First-principles data

CoMoTeO6 (No. 18)
functional: r²SCAN+U+rVV10
bulk modulus: 71 GPa